MoPt2Ag [P4/mmm] was studied in HSE06 hybrid DFT, where its density of states within about 0.2 eV of the Fermi energy equals 0.389 states/eV per atom, its ⟨v_F⟩ equals 6.651 10⁵ m/s, its arithmetic mean of the Voigt and Reuss shear moduli equals 91.60 GPa, its modulus of elasticity (Hill average) equals 238.8 GPa, its elastic tensor component C11 equals 379.6 GPa and its elastic tensor component C12 equals 94.76 GPa. Within DFT (PBEsol), MoAl [Cmcm] is found to have a density of states within about 0.2 eV of the Fermi energy of 0.707 states/eV per atom and a ⟨v_F⟩ of 3.661 10⁵ m/s.